1. substitutional H on an O site in amorphous gallium tin oxide (Ga/Sn = 1/1), avg. over sites: HSE06 hybrid DFT (remark: a learned potential made the glass; not checked against measurements) lowest activation energy for one-step transfer of H from metal to oxygen forming OH, charge +1 1.14 eV
2. interstitial H in amorphous In-Ge oxide (In:Ge = 5:1), mean over sites: r2SCAN meta-GGA (remark: a learned potential made the glass; not checked against measurements; only 5 of 18 sites gave a value; in r2SCAN it would probably ionise first at some sites) lowest activation energy for one-step transfer of H from metal to oxygen forming OH, charge -1 0.58 eV